Computed values

Compound  Symmetry  Case  Method  Remark  Result
substitutional H impurity at a lattice site 1.8 Å beneath the (100) surface of Ir  -  H sitting off-center within the vacancy, E_f of the vacancy included  rev-vdW-DF2  this method missed its lab check on pure metals; the real surface reconstructs, unlike this one; metastable, as the impurity lies lower away from the site  substitution energy of H for Ir, H from gaseous ½ H2, Ir returned to solid Ir 1.91 eV; energy of segregation from the corresponding site 3.8 Å deep to this site (negative if favorable) -0.22 eV
IrAl  No. 221  vacancy-mediated migration of Sc, on the Al sublattice, in a pair with one Al vacancy  r²SCAN  -  Bader charge on Sc in the most stable configuration 1.59 e; Sc magnetic moment in the lowest-energy configuration 0 Bohr magnetons; defect-induced volume change upon relaxation, lowest-energy state -1.6 Å3; d_min(Sc-Ir) in the lowest-energy configuration 2.64 Å; d_min(Sc-Al) in the lowest-energy configuration 2.98 Å
wurtzite gallium nitride  -  Be–Mn complex (Be_i–Mn_Ga), charge +2, Cs symmetry, local vibrational mode: the 2nd highest of 7  PBEsol at r²SCAN's lattice  -  harmonic frequency 809 cm⁻¹
the gas-phase dissociative ionization e⁻ + Al(OEt)3 → Al(OEt)2 + OEt⁺ (rearranged) + 2 e⁻  -  -  CCSD(T)//ωB97X-D3(BJ)  not checked against measurements  0 K thermochemical limit for the reaction 11.29 eV